{"formula": "SnGeSi2O8", "sg": "P2", "case": "substitutional Fe on the Sn site, 1 in 4", "xc": "DD-RSH-CAM", "remark": "doubtful", "calculated maximum bandgap in the neighbourhood of the Fermi energy [eV]": 4.175}